Formula & Case & Functional & Remark & Intrinsic-atomic-orbital (IAO) charge of O (ground state) [e] \\
\hline
HfSiO4 on Si(001) & O atom (bonded to 3 Hf at 2.02 to 2.33 Å; 2.8 Å into the amorphous HfSiO4 from the interface) in a stack & HSE06 & one small model of the interface & -0.82 \\
bilayer of a-SiO2 on top of a-InGaZnO4 & O atom (bonded to 1 H at 0.99 Å and 2 In at 2.03 to 2.08 Å; bonded to the added H; 1.2 Å into the amorphous InGaZnO4 from the interface) at an O vacancy with added H (charge +3; 1.8 Å into the amorphous InGaZnO4 from the interface) in a stack & HSE06 & one small model of the interface; includes a wider rearrangement of the stack; atoms move off their sites; the passivant doesn't stay bonded at the defect & -0.77 \\
Al2O3 on the cation-terminated (001) face of In0.5Ga0.5As & O atom (bonded to 3 Al at 1.75 to 1.98 Å; 2.6 Å from the defect's centre; 5.8 Å into the amorphous Al2O3 from the interface) at an O vacancy (charge 0; 4.5 Å into the amorphous Al2O3 from the interface) in a stack & HSE06 & one small model of the interface; the alloy is an ordered stand-in & -0.90 \\
HfO2/SiO2 on (001) Si0.75Ge0.25 coherently strained to silicon & O atom (bonded to 2 Si at 1.64 Å with an angle of 164°; 2.4 Å into the amorphous SiO2 from the Si0.75Ge0.25/SiO2 interface at the channel's upper face) in a stack & HSE06 & one small model of the interface; the alloy is an ordered stand-in & -0.91 \\